Computed values

At the PBEsol on r2SCAN+rVV10 geometries level, a shorted capacitor of wurtzite Al0.67Sc0.33N (0001) between Mo(110) electrodes (8 cation planes thick, ordered alloy with zigzag chains of the rarer cation, bcc Mo strained to fit the film, single domain, with 1/3 F added for each outermost cation at its top interface, polarized toward the top interface) (remark: not checked against measurements; includes any change in the interface's reconstruction) shows an energy change from the stoichiometric interface (relative to F2 at 0 K, uncorrected) of -3.52 eV per F added.